{"formula": "wurtzite ZnO", "case": "substitutional N on the O site adjacent to a native Zn interstitial, charge +1, C1 symmetry, local vibrational mode: the 3rd highest of 3 found about its light atoms, mostly of atoms other than the defect's N, in a phonon gap", "xc": "HSE06 at r2SCAN's lattice", "remark": "its lab check passed, but had no case like this", "harmonic wavenumber [cm-1]": 292}
{"formula": "bare GaN(10-10) surface", "case": "Ge atom (in GeH3; bonded to 3 H, and to N of the surface) of reacted GeH4 (split into GeH3 (on N) and H (on Ga)), coverage 1.01 per nm²", "xc": "r2SCAN+rVV10", "remark": "other products may be lower", "shortest bond length Ge-H [Å]": 1.52, "longest bond length Ge-H [Å]": 1.60, "bond length Ge-N (to the surface) [Å]": 1.86, "height above the adsorbate-free surface's top heavy atom [Å]": 1.7}
{"formula": "wurtzite AlN", "case": "substitutional Li on the Al site adjacent to substitutional S on the N site, charge 0, spin 1/2, about Cs symmetry, nucleus: S with 1 Li at 2.17 Å and 3 Al at 2.19 to 2.26 Å, part of the defect, 3.12 Å from the atom with the most spin", "xc": "r2SCAN on HSE06 geometries", "quadrupole coupling eQVzz/h of ³³S [MHz]": 6.32, "net spin on the atom (in its Voronoi cell) [electrons]": 0.042}
{"formula": "dissociation of adsorbed RuOF4 into adsorbed RuOF3 and F on NH-precovered Ru(0001) (7.9 NH per nm²)", "case": "1.02 nm² cell", "xc": "optB88-vdW//rev-vdW-DF2", "remark": "the same calculation in rev-vdW-DF2 missed its lab check on clean surfaces' barriers; the barrier may be too high, as the path starts above the reactants' lowest state; the layer rearranges into a higher form than its reference, and a lower one may exist", "energy of the transition state relative to the gas-phase reactant [eV]": -3.65, "energy of the transition state less that on the clean surface, both relative to the gas [eV]": 0.79}